Calculated properties

initially bare Si(111), with adatoms and rest atoms (2×2), after adsorbing 2.6 Br per nm², removal of one surface atom as SiBr(g), 1.53 nm² cell by RPBE//r2SCAN+rVV10 (remark: not checked against measurements; an upper bound) -> lowest-energy removal cost among the sites examined, any ligands taken off the surface 3.90 eV
initially bare monoclinic WO3(001), after adsorbing 5.5 HBr per nm², removal of one surface atom as WO2Br2(g), 1.08 nm² cell by rev-vdW-DF2//r2SCAN+rVV10 (remark: not checked against measurements; an upper bound) -> lowest-energy removal cost among the sites examined, any ligands taken off the surface 3.97 eV
S-covered Au(100) at a coverage of 0.7 S atoms/nm², starting from the clean surface, removal of one surface atom as Au(g), periodic surface cell, 1.34 nm² in area by RPBE//r2SCAN+rVV10 (remark: not checked against measurements; an upper bound) -> lowest-energy removal cost among the sites examined, any ligands taken off the surface 2.52 eV
I-covered Rh(111) at a coverage of 5.4 I atoms/nm², starting from the clean surface, removal of one surface atom as Rh(g), periodic surface cell, 0.75 nm² in area by rev-vdW-DF2//r2SCAN+rVV10 (remark: not checked against measurements; an upper bound; r2SCAN+rVV10's magnetism here may be an artefact) -> lowest-energy removal cost among the sites examined, any ligands taken off the surface 7.09 eV
initially bare amorphous InGaZnO4, after replacing 6.0 O per nm² by 2 Cl each, removal of one surface atom as ZnCl2(g), 1.16 nm² cell by rev-vdW-DF2//r2SCAN+rVV10 (remark: not checked against measurements; a rebuilt layer, which a real surface needn't reach; an upper bound; one patch of a glass that a learned potential made) -> lowest-energy removal cost among the sites examined, any ligands taken off the surface 1.96 eV
Ge(100)-(2×1), with one H on each dimer atom, after replacing 6.3 H per nm² by Cl, removal of one surface atom as GeCl(g), 1.28 nm² cell by RPBE//r2SCAN+rVV10 (remark: not checked against measurements; an upper bound) -> lowest-energy removal cost among the sites examined, any ligands taken off the surface 3.30 eV
rearranged form of hydroxylated tetragonal SrTiO3(001), SrO-ended, with OH that bridge two Sr and lattice OH, after adsorbing 1.7 HF per nm², removal of one surface atom as SrF2(g), 1.21 nm² cell by RPBE//r2SCAN+rVV10 (remark: not checked against measurements; an upper bound) -> lowest-energy removal cost among the sites examined, any ligands taken off the surface 2.90 eV
GaAs(110) surface carrying 13.3 adsorbed oxygen atoms per nm², with no adsorbates beforehand, removal of one surface atom as Ga(g), periodic surface cell, 1.35 nm² in area by RPBE//r2SCAN+rVV10 (remark: not checked against measurements; a rebuilt layer, which a real surface needn't reach; an upper bound) -> lowest-energy removal cost among the sites examined, any ligands taken off the surface 4.73 eV
HBr-adsorbed bixbyite Y₂O₃(111) (9.3 HBr/nm², initially bare), removal of one surface atom as H2O(g), periodic surface cell, 1.94 nm² in area by HSE06//r2SCAN+rVV10 (remark: not checked against measurements; a rebuilt layer, which a real surface needn't reach; an upper bound) -> lowest-energy removal cost among the sites examined, any ligands taken off the surface 0.54 eV
In₀.₅Ga₀.₅As(110) surface carrying 12.3 adsorbed chlorine atoms per nm², with no adsorbates beforehand, removal of one surface atom as GaCl3(g), periodic surface cell, 1.46 nm² in area by HSE06//r2SCAN+rVV10 (remark: not checked against measurements; a rebuilt layer, which a real surface needn't reach; an upper bound; the alloy is an ordered stand-in) -> lowest-energy removal cost among the sites examined, any ligands taken off the surface 0.62 eV
initially bare TiN(100), after adsorbing 11.2 S per nm², removal of one surface atom as Ti(g), 0.71 nm² cell by r2SCAN+rVV10 (remark: not checked against measurements; a rebuilt layer, which a real surface needn't reach; an upper bound) -> lowest-energy removal cost among the sites examined, any ligands taken off the surface 10.28 eV
H-covered Mo(100) at a coverage of 7.6 H atoms/nm², starting from the clean surface, removal of one surface atom as Mo(g), periodic surface cell, 0.79 nm² in area by rev-vdW-DF2//r2SCAN+rVV10 (remark: not checked against measurements; an upper bound; r2SCAN+rVV10's magnetism here may be an artefact) -> lowest-energy removal cost among the sites examined, any ligands taken off the surface 7.09 eV
hydroxylated monoclinic ZrO2(001), with 7.5 bridging OH per nm², after adsorbing 5.6 HF per nm², removal of one surface atom as H2O(g), 1.07 nm² cell by HSE06//r2SCAN+rVV10 (remark: not checked against measurements; a lower structure may exist; a rebuilt layer, which a real surface needn't reach; an upper bound) -> lowest-energy removal cost among the sites examined, any ligands taken off the surface 0.68 eV
Br-covered buckled-dimer Si₀.₅Ge₀.₅(100)-p(2×2) (13.1 Br per nm², starting from the bare surface), removal of one surface atom as GeBr4(g), periodic surface cell, 1.23 nm² in area by HSE06//r2SCAN+rVV10 (remark: not checked against measurements; a rebuilt layer, which a real surface needn't reach; an upper bound; one random arrangement of the alloy) -> lowest-energy removal cost among the sites examined, any ligands taken off the surface 1.33 eV
initially bare α-MoO3(010), after adsorbing 1.5 HBr per nm², removal of one surface atom as H2O(g), 1.29 nm² cell by RPBE//r2SCAN+rVV10 (remark: not checked against measurements; an upper bound; the slab may be too thin) -> lowest-energy removal cost among the sites examined, any ligands taken off the surface 1.23 eV
rearranged form of fluorinated α-Al2O3(1-102), with terminal F and bridging F, after replacing 3.3 O per nm² by 2 F each, removal of one surface atom as AlF3(g), periodic surface cell, 1.22 nm² in area by r2SCAN+rVV10 (remark: not checked against measurements; a rebuilt layer, which a real surface needn't reach; an upper bound) -> lowest-energy removal cost among the sites examined, any ligands taken off the surface 3.52 eV
4H polytype SiC(112̄0), adsorbed F coverage 7.5 nm⁻² on the initially clean surface, removal of one surface atom as SiF(g), periodic surface cell, 1.07 nm² in area by HSE06//r2SCAN+rVV10 (remark: not checked against measurements; an upper bound) -> lowest-energy removal cost among the sites examined, any ligands taken off the surface 4.52 eV
InP(110) surface carrying 10.9 adsorbed hydrogen atoms per nm², with no adsorbates beforehand, removal of one surface atom as InH(g), periodic surface cell, 1.47 nm² in area by RPBE//r2SCAN+rVV10 (remark: not checked against measurements; a rebuilt layer, which a real surface needn't reach; an upper bound) -> lowest-energy removal cost among the sites examined, any ligands taken off the surface 2.08 eV
initially bare Ir(100), after adsorbing 20.4 O per nm², removal of one surface atom as IrO3(g), 1.18 nm² cell by RPBE//r2SCAN+rVV10 (remark: not checked against measurements; a rebuilt layer, which a real surface needn't reach; an upper bound; r2SCAN+rVV10's magnetism here may be an artefact; this coverage is unstable against its neighbours, or a lower structure was missed) -> lowest-energy removal cost among the sites examined, any ligands taken off the surface 1.93 eV
fluorinated anatase TiO2(101), with 5.2 terminal F and 5.2 bridging F per nm², after adsorbing 6.9 HF per nm², removal of one surface atom as H2O(g), periodic surface cell, 1.16 nm² in area by r2SCAN+rVV10 (remark: not checked against measurements; a rebuilt layer, which a real surface needn't reach; an upper bound) -> lowest-energy removal cost among the sites examined, any ligands taken off the surface 1.29 eV
O-covered Nb(110) at a coverage of 13.0 O atoms/nm², starting from the clean surface, removal of one surface atom as Nb(g), periodic surface cell, 0.92 nm² in area by RPBE//r2SCAN+rVV10 (remark: not checked against measurements; an upper bound) -> lowest-energy removal cost among the sites examined, any ligands taken off the surface 6.19 eV
F-covered Pd(111) at a coverage of 7.6 F atoms/nm², starting from the clean surface, removal of one surface atom as PdF2(g), periodic surface cell, 0.79 nm² in area by RPBE//r2SCAN+rVV10 (remark: not checked against measurements; a rebuilt layer, which a real surface needn't reach; an upper bound; its electronic state is in doubt; r2SCAN+rVV10's magnetism here may be an artefact) -> lowest-energy removal cost among the sites examined, any ligands taken off the surface 2.05 eV
initially bare Ag(111), after adsorbing 3.5 O per nm², removal of one surface atom as Ag(g), 0.86 nm² cell by r2SCAN+rVV10 (remark: not checked against measurements; an upper bound) -> lowest-energy removal cost among the sites examined, any ligands taken off the surface 3.70 eV
diamond(100)-(2×1), with one H on each dimer atom, after replacing 4.0 H per nm² by Cl, removal of one surface atom as CCl(g), periodic surface cell, 1.01 nm² in area by HSE06//r2SCAN+rVV10 (remark: not checked against measurements; an upper bound) -> lowest-energy removal cost among the sites examined, any ligands taken off the surface 9.51 eV